Computed values

At the r²SCAN level, O at the Σ7 (21-30)[0001] symmetric tilt grain boundary in hcp Ru (substituting for Ru on the boundary plane, one solute atom per 0.61 nm²) (remark: this method missed its lab check; the solute relaxes over 1 Å off that site) shows an E_seg vs. interstitial solute in bulk Ru (E_seg < 0: segregation favored) of -1.64 eV.